First-principles data

Calculations on tetragonal BaIn₂Ga₂ in No. 139 (at 2 GPa) with HSEsol+SOC yield a lowest optical phonon frequency at Γ (imaginary shown as negative) of 27.59 cm⁻¹.